Calculated properties

[SevenNet-l3i5 (machine-learned potential)] orthorhombic Zr₂Mo₂CN₃ in Imm2, +0.5% uniaxial strain along [010]: volume = 11.8 Å³/atom
[DFT-PBEsol] tetragonal Mg₂TiHg in P4/mmm: volume = 18.8 Å³/atom